Simulation summary

silver rubidium bismuth sulfide AgRbBi$_{2}$S$_{4}$ (space group C2) by PET-OMAD-S (machine-learned potential) -> softest optical mode frequency at q = 0 (negative if unstable) -49.53 cm⁻¹